{"formula": "LaRhPdSbAs", "sg": "P4/nmm", "xc": "DFT-r2SCAN", "electrons per atom (filled shells, Pd 4d)": 9.3, "band centre from the Fermi level (filled shells, Pd 4d) [eV]": -3.10, "electrons per atom (filled shells, Sb 5s)": 1.5, "band centre from the Fermi level (filled shells, Sb 5s) [eV]": -10.24, "electrons per atom (filled shells, Sb 5p)": 3.2, "band centre from the Fermi level (filled shells, Sb 5p) [eV]": -4.12}
{"formula": "HfAuIn₂", "sg": "P4/mmm", "xc": "DFT-r2SCAN", "resistivity times mean free path along worst axis [×10⁻¹⁶ Ω m²]": 16.6}
{"formula": "FeHCl₄", "sg": "P2₁/m", "xc": "r²SCAN+U+rVV10", "mean spins with what they induce (Fe) [μB]": 5}
{"formula": "YBrCl₂", "sg": "C2/m", "xc": "r²SCAN+rVV10", "electrons per atom (filled shells, Y 4d)": 1.6, "electrons per atom (filled shells, Br 4p)": 5.4, "band centre from the valence band top (filled shells, Br 4p) [eV]": -0.82, "electrons per atom (filled shells, Cl 3p)": 5.4, "band centre from the valence band top (filled shells, Cl 3p) [eV]": -1.60}
{"formula": "Cu₅Si", "sg": "Amm2", "xc": "DFT-r2SCAN", "mean Bader charge (Cu) [e]": -0.01, "mean Bader charge (Si) [e]": 0.06}
{"formula": "Ru₃CuGa₄", "sg": "Pmmm", "xc": "DFT-r2SCAN", "bulk modulus [GPa]": 191}
{"formula": "CaAgZnSn₂", "sg": "I4̄m2", "xc": "DFT-r2SCAN", "wavelength (dip in reflectance) [nm]": 700, "reflectance (dip in reflectance) [%]": 46}
{"formula": "Ho₃CuGeS₇", "sg": "P6₃", "xc": "DFT-r2SCAN", "mean electron effective mass [electron masses]": 0.71}
{"formula": "Ba₂Mg₁₂Si₇", "sg": "P6̄", "xc": "DFT-r2SCAN", "mean Bader basin volume (Ba) [Å³]": 27.6, "mean Bader basin volume (Mg) [Å³]": 7.2, "mean Bader basin volume (Si) [Å³]": 45.5}
{"formula": "SrNb₁₀SiO₁₉", "sg": "P6₃", "xc": "DFT-r2SCAN", "electron mass (in the ab plane) [m_e]": 12, "electron mass (along c) [m_e]": 6.5}
{"formula": "BaSrHgSn", "sg": "F-43m", "xc": "r²SCAN shifted to the HSE06 gap with spin–orbit coupling", "refractive index at long wavelengths": 6.71, "electronic permittivity": 45.0, "refractive index at 589 nm": 2.66, "onset of direct absorption at 1 per μm [eV]": 0.33, "theoretical onset above band gap [eV]": 0.10, "onset of direct absorption at 10 per μm [eV]": 0.64}
{"formula": "ZrMnIn5", "sg": "P4/mmm", "xc": "DFT-r2SCAN", "quadrupole coupling size (Mn) [MHz]": 7.92, "highest NQR line (Mn) [MHz]": 2.38}